Calculations on W3Ag [Pm-3m] with LDA yield a DOS near E$_{F}$ (about ±0.2 eV) of 0.572 states/eV per atom and a ⟨v$_{F}$⟩ of 6.213 10⁵ m/s.
Calculations on PtAu [P4/mmm, No. 123] with PBEsol yield a DOS near E$_{F}$ (about ±0.2 eV) of 0.813 states/eV per atom, a ⟨v$_{F}$⟩ of 5.117 10⁵ m/s, an arithmetic mean of the Voigt and Reuss shear moduli of 38.64 GPa, a Hill Young's modulus E$_{H}$ of 109.7 GPa, a C11 of 316.6 GPa and a C12 of 171.4 GPa.
With PBE, we obtain for Hf2WCN2 [P3m1] (on the lattice of Nb2WCN2) a DOS near E$_{F}$ (about ±0.2 eV) of 0.466 states/eV per atom.
Calculations on CaGa$_{2}$ [R$\bar{3}$m, No. 166] (in the CaSi$_{2}$ lattice) with AM05 yield a DOS near E$_{F}$ (about ±0.2 eV) of 0.758 states/eV per atom and a ⟨v$_{F}$⟩ of 5.411 10⁵ m/s.
With PBEsol, we obtain for fluorite-type ScH$_{2}$ a DOS near E$_{F}$ (about ±0.2 eV) of 0.233 states/eV per atom, a ⟨v$_{F}$⟩ of 5.666 10⁵ m/s, an arithmetic mean of the Voigt and Reuss shear moduli of 70.11 GPa, a Hill Young's modulus E$_{H}$ of 171.3 GPa, a C11 of 175.2 GPa and a C12 of 66.46 GPa.
Calculations on CuAl4 [I4/mmm] with PBE yield a DOS near E$_{F}$ (about ±0.2 eV) of 0.350 states/eV per atom.
Calculations on ZrCu [P4/nmm, No. 129] with PBEsol yield a DOS near E$_{F}$ (about ±0.2 eV) of 0.587 states/eV per atom, a ⟨v$_{F}$⟩ of 4.965 10⁵ m/s, an unscreened plasma energy averaged over polarisation directions of 5.068 eV, an intraband plasma energy for polarisation parallel to the basal plane of 5.312 eV, a c-axis Drude plasma frequency of 4.540 eV and a direction-averaged resistivity scaling figure of merit (ρ$_{0λ}$) of 10.31 10⁻¹⁶ Ω m².
With r2SCAN, we obtain for ScNi$_{2}$Sn [Fm$\bar{3}$m, No. 225] (in the ScPd$_{2}$Sn lattice) a DOS near E$_{F}$ (about ±0.2 eV) of 0.689 states/eV per atom, a ⟨v$_{F}$⟩ of 3.792 10⁵ m/s and a largest atomic spin magnetic moment of 0.000 Bohr magnetons.
With PBE+SOC, we obtain for Pt2Ga3 [P-3m1] (+0.75% biaxial strain in the (0001) plane) a DOS near E$_{F}$ (about ±0.2 eV) of 0.219 states/eV per atom.
Calculations on IrO$_{2}$ [P4$_{2}$/mnm, No. 136] (under an applied pressure of 6 GPa) with r2SCAN yield a DOS near E$_{F}$ (about ±0.2 eV) of 0.463 states/eV per atom, an unscreened plasma energy averaged over polarisation directions of 3.978 eV, an intraband plasma energy for polarisation parallel to the basal plane of 4.306 eV, a c-axis Drude plasma frequency of 3.226 eV, a direction-averaged resistivity scaling figure of merit (ρ$_{0λ}$) of 11.89 10⁻¹⁶ Ω m² and an ab-plane ρ × λ of 10.58 10⁻¹⁶ Ω m².
With WC, we obtain for TiRh$_{3}$ [Pm$\bar{3}$m, No. 221] a DOS near E$_{F}$ (about ±0.2 eV) of 0.912 states/eV per atom and a ⟨v$_{F}$⟩ of 4.085 10⁵ m/s.
With PBEsol, we obtain for NbRuN [P4/nmm] a DOS near E$_{F}$ (about ±0.2 eV) of 0.705 states/eV per atom, an arithmetic mean of the Voigt and Reuss shear moduli of 154.7 GPa, a Hill Young's modulus E$_{H}$ of 397.6 GPa, a C11 of 508.0 GPa, a C12 of 281.8 GPa and a C13 of 191.2 GPa.
With PBE, we obtain for AlB2-type YB$_{2}$ [P6/mmm, No. 191] (under an applied pressure of 8 GPa) a DOS near E$_{F}$ (about ±0.2 eV) of 0.321 states/eV per atom and a ⟨v$_{F}$⟩ of 6.033 10⁵ m/s.
With PW91, we obtain for Pt$_{2}$In$_{3}$ [P$\bar{3}$m1, No. 164] a DOS near E$_{F}$ (about ±0.2 eV) of 0.260 states/eV per atom.
Calculations on rock-salt LaSb with LDA yield a DOS near E$_{F}$ (about ±0.2 eV) of 0.160 states/eV per atom, a ⟨v$_{F}$⟩ of 6.095 10⁵ m/s, an arithmetic mean of the Voigt and Reuss shear moduli of 34.15 GPa, a Hill Young's modulus E$_{H}$ of 86.61 GPa, a C11 of 157.2 GPa and a C12 of 14.77 GPa.
With TPSS, we obtain for TaIrRh$_{2}$ [P4/mmm, No. 123] a DOS near E$_{F}$ (about ±0.2 eV) of 0.447 states/eV per atom and a ⟨v$_{F}$⟩ of 5.667 10⁵ m/s.
With PBEsol, we obtain for LiCd [Fd$\bar{3}$m, No. 227] (in the LiAl lattice) a DOS near E$_{F}$ (about ±0.2 eV) of 0.293 states/eV per atom, a ⟨v$_{F}$⟩ of 11.08 10⁵ m/s, an unscreened plasma energy averaged over polarisation directions of 7.924 eV and a direction-averaged resistivity scaling figure of merit (ρ$_{0λ}$) of 9.055 10⁻¹⁶ Ω m².
With PBEsol, we obtain for Mo [Im$\bar{3}$m, No. 229] a DOS near E$_{F}$ (about ±0.2 eV) of 0.618 states/eV per atom, a ⟨v$_{F}$⟩ of 7.984 10⁵ m/s, an arithmetic mean of the Voigt and Reuss shear moduli of 126.9 GPa, a Hill Young's modulus E$_{H}$ of 330.9 GPa, a C11 of 496.3 GPa and a C12 of 173.0 GPa. Experiment gives Mo (Im-3m) a shear modulus of 122 GPa (bcc), a Young's modulus of 320 GPa (bcc), a C11 of 463.7 GPa (bcc, 298 K) and a C12 of 176 GPa (bcc).
Calculations on rock-salt LaTe [Fm-3m] with r2SCAN yield a DOS near E$_{F}$ (about ±0.2 eV) of 0.683 states/eV per atom and a ⟨v$_{F}$⟩ of 6.598 10⁵ m/s.
Calculations on L12 NbRh$_{3}$ (in the HfRh$_{3}$ lattice) with PBE yield a DOS near E$_{F}$ (about ±0.2 eV) of 0.592 states/eV per atom and a ⟨v$_{F}$⟩ of 5.076 10⁵ m/s.
With LDA, we obtain for Heusler ZrNi$_{2}$Ga a DOS near E$_{F}$ (about ±0.2 eV) of 0.769 states/eV per atom and a ⟨v$_{F}$⟩ of 3.404 10⁵ m/s.
With r2SCAN, we obtain for CrB-type CaSi a DOS near E$_{F}$ (about ±0.2 eV) of 0.368 states/eV per atom and a ⟨v$_{F}$⟩ of 3.831 10⁵ m/s.
Calculations on HfC$_{2}$ [P6/mmm, No. 191] with PBEsol yield a DOS near E$_{F}$ (about ±0.2 eV) of 0.273 states/eV per atom and a ⟨v$_{F}$⟩ of 8.927 10⁵ m/s.
With PBE, we obtain for V [Im$\bar{3}$m, No. 229] a DOS near E$_{F}$ (about ±0.2 eV) of 1.716 states/eV per atom and a ⟨v$_{F}$⟩ of 4.081 10⁵ m/s.